According to EAM (force field), Fe₃Co₆Ni₂Pd₄ in Cm (Cm chemical order, 33% hetero-pairs) has a cell volume per atom of 12.4 Å^3/atom.
According to r²SCAN+SOC, Ru6PtNi2 in P-3m1 (at 3 GPa) has a cell volume per atom of 13.1 Å^3/atom.
According to GAM, Pt₃AgZn₂ in P4/mmm has a cell volume per atom of 15.6 Å^3/atom.
According to r2SCAN meta-GGA, ScZn₂Ga in Cmcm has a cell volume per atom of 16.5 Å^3/atom.